DFT results

PBEsol run on TaNbW6Si6Ge2 [Fmm2] finished: average distance from Nb to its 12 nearest neighbors = 2.799 Å